compound; functional; interface energy [J/m²]
Ag3Sb/AlN(0001) interface; DFT (r2SCAN); 1.91
TiSi/SiGe(100) interface; DFT (r2SCAN); 1.55
Pt3In/Ge(110) interface; DFT (r2SCAN); -0.09
PtGe2 on AlGaAs2(110); DFT (r2SCAN); 0.71